Calculated properties

## silicon monophosphide (SiP) (P3̄m1), ε_biax = -0.5% in the (0001) plane
r2SCAN+D3(BJ) results
lowest optical-branch frequency at the BZ center (negative for an imaginary mode): 115.4 cm-1
average lattice thermal conductivity at 300 K: 81.93 W/m·K
κph(300 K) perpendicular to the c axis: 120.3 W/m·K
c-axis component of the lattice thermal conductivity tensor at 300 K: 5.232 W/m·K
isotropic average of the lattice thermal conductivity tensor at 300 K in the absence of isotopic disorder: 84.21 W/m·K